DFT results

Ta(NMe2)5 adsorbed on α-quartz SiO2(0001) with 9.7 geminal silanols per nm², not dissociated, surface concentration 0.70E14 cm-2 by r2SCAN+rVV10 → Q_Bader(adsorbate), net 0.03 e, adsorption-induced vacuum level shift -0.24 eV
amorphous 4:1:1 indium-gallium-zinc oxide, In atom (bonded to 5 O; 3.13 Å from the defect) at interstitial H (charge +1; as a hydroxyl; nearest metals In at 2.4 Å, In at 2.6 Å, In at 2.7 Å, Zn at 2.7 Å and In at 3.1 Å) by r²SCAN (remark: such values missed their lab check, which had only other elements; a learned potential made the glass) → ¹¹⁵In quadrupole coupling C_Q (eQV_zz/h) 314 MHz, quadrupole asymmetry parameter η 0.70
GaAs (F-43m), ordered alloy with C on 1 of 8 Ga sites, neutral Ga7CAs8 cell of symmetry F-43m, in shear on (111) along [11-2], other stresses relaxed by RPBE → true shear stress τ at γ = 21% 4.14 GPa, true shear stress τ at γ = 24.5% 4.29 GPa, true shear stress τ at γ = 28% 4.29 GPa, true shear stress τ at γ = 29.8% 4.24 GPa, true shear stress τ at γ = 31.5% 4.10 GPa
dissociation of adsorbed SiBrI3 into SiI3* and Br* on Si-terminated Mo3Si(110) by harmonic transition-state theory on rev-vdW-DF2 (remark: this method missed its lab check on barriers; it probably has a faster way to split; no saddle was found on the path) → decadic logarithm of the forward rate coefficient in s⁻¹ at 200 °C 8.3, decadic logarithm of the forward rate coefficient in s⁻¹ at 300 °C 9.3, decadic logarithm of the forward rate coefficient in s⁻¹ at 400 °C 10.0, log10 of the reverse rate coefficient in s⁻¹ per surface site at 300 °C, for unit coverages of the reacting species 5.6, log10 of the reaction probability per gas-surface collision at 300 °C 0.0
β-silicon nitride (P6_3/m), Ti dopant on a Si site, charge -2, spin 1, about Cs symmetry, nucleus: N with 3 Si at 1.72 to 1.76 Å, 3.25 Å from the atom with the most spin by r2SCAN on HSE06 geometries (remark: in a test radical the isotropic part was over 25% off the all-electron value) → isotropic part of the nitrogen-14 hyperfine tensor 5.58 MHz, ¹⁴N dipolar HFCC A_dip (A∥ = A_iso + 2A_dip) 0.40 MHz
InGaZnO4 (P2/m), N on O's site next to Zn on Ga's site, Ga and Zn ordered in rows, charge +3, spin 1/2, on the O site with 1 Ga and 3 In at a mean 2.15 Å, about C1 symmetry, nucleus: Zn with 4 O at 1.94 to 2.19 Å, 3.01 Å from the atom with the most spin by r2SCAN on HSE06 geometries → ⁶⁷Zn electric quadrupole coupling e²qQ/h 27.9 MHz, N↑ − N↓ in the atom's Voronoi cell 0.016 electrons
transition state in the aqueous cleavage of the Mo-O bond of MoO2(OH)-OMoO2OH (a cluster model of MoO3) by water, 3 further explicit waters, in pure water, hydrolysis; at this point: Mo-O breaks by B3LYP-D4/C-PCM → Mo(central)–O(leaving) bond length 2.822 angstrom, magnitude of the imaginary vibrational frequency 65 cm⁻¹
Si (Fd-3m) with Bi on 3.12% of the Si sites (1.5×10²¹ cm⁻³), periodic array of neutral dopants, at the undoped r2SCAN lattice, no spin-orbit coupling by HSE06 on r2SCAN geometries (remark: not checked against measurements) → Fermi-surface band velocity as a fraction of the undoped band's, corrected for folding by the dopant superlattice 1.03, unfolded-band spectral weight at kF 90 %, bismuth admixture in the band at the Fermi energy 9.0 %, site-projected band weight at the Fermi surface (replaced atom, before doping) 3.1 %
CH3CHCHN(CH2)CH2 adsorbed on the (111) facet of NiSi2 with Si as the terminating layer by r2SCAN+rVV10//rev-vdW-DF2 (remark: the same calculation in rev-vdW-DF2 missed its lab check) → ΔE_form with CH4, NH3 and H2 gases as the energy reference 4.47 eV
breaking in water of the silicon–oxygen bond of Si(OH)F2-OSiH3, a cluster mimicking SiO2, by NH2OH binding through its own oxygen, 3 additional explicit water molecules, 1 M etchant, associative mechanism by ωB97M-V/C-PCM//B3LYP-D4 (remark: this method missed its lab check; the change with temperature is unreliable) → log10(k_Eyring/s⁻¹) per bond at 80 °C with 1 mol/L etchant 0.6
tungsten carbide (WC) (P-6m2), vacancy-mediated Cu diffusion, C-site substitutional–vacancy pair, vacancy also on the C site by PBEsol on r2SCAN geometries (remark: not checked against measurements; activation energies built on it missed their lab check) → in-plane migration barrier, (001) plane 2.52 eV, upper bound on the migration barrier for three-dimensional diffusion 5.39 eV, E_saddle,max (solute hops) − E_min (solute–vacancy pair) 0.66 eV
monoclinic ZrO2(-111), hydroxylated (4.5 bridging OH per nm²), reaction Ru(tmm)(CO)3 → Ru(tmm)(CO)2* + CO (Ru(tmm)(CO)3 = tricarbonyl(trimethylenemethane)ruthenium), surface cell area 1.33 nm², p = 10 Pa by transition-state theory on r2SCAN+rVV10 (remark: this method missed its lab check on sticking probabilities) → Arrhenius activation energy of the reaction from the adsorbed state at 250 °C 1.47 eV, log10 of the prefactor of the reaction from the adsorbed state in s⁻¹ at 250 °C 12.7, log10 k_fwd (k_fwd in s⁻¹, adsorbed reactant) at 250 °C -1.4, log10 of the rate constant of the reverse reaction in s⁻¹ at 250 °C 9.6, log10 of the probability of reaction per gas-surface collision at 250 °C -12.3